| Formula | System | Functional | Remark | Quadrupole coupling C_Q of ¹⁷O [MHz] | Field-gradient asymmetry η |
|---|---|---|---|---|---|
| low-density amorphous InGaZnO4 (5.53 g/cm³) | O atom (of a hydroxyl; neighbours Ga at 2.12 Å (which has 5 O), In at 2.23 Å (6 O), In at 2.27 Å (5 O); H at 0.964 Å; 0.96 Å from the defect) at interstitial H (charge +1; as a hydroxyl; nearest metals In at 2.6 Å, Ga at 2.6 Å, In at 3.0 Å, Ga at 3.0 Å and Zn at 3.5 Å) | LAK on r2SCAN geometries | such values missed their lab check; a learned potential made the glass; includes a lasting rearrangement of the glass | -7.11 | 0.30 |